DFT results

Ca2P2S6 (P2_1/c) | r²SCAN | static dielectric constant: 10.1
Ca3N2 (calcium nitride) (Ia-3) | r²SCAN | static dielectric constant: 12.3
Rb2(N3)I (P4/mbm) | r²SCAN and r²SCAN+rVV10 | static dielectric constant: 5.5
Cu2CaSiS4 (I-42m) | r²SCAN | static dielectric constant: 9.9
AgRhS2 (silver rhodium sulfide) (R-3m) | r²SCAN | static dielectric constant: 12.1
Tb6Cs2N2Te7 (C2/m) | r²SCAN and r²SCAN+rVV10 | static dielectric constant: 15.0
Ba2P2Se6 (P2_1/c) | r²SCAN and r²SCAN+rVV10 | static dielectric constant: 9.4
CuAu-ordered CuInTe2 (P-4m2) | r²SCAN and r²SCAN+rVV10 | static dielectric constant: 14.1; vs expt.: CuInTe2 (I-42d): static permittivity = 10.5 (in the basal plane, 300 K, infrared reflectivity)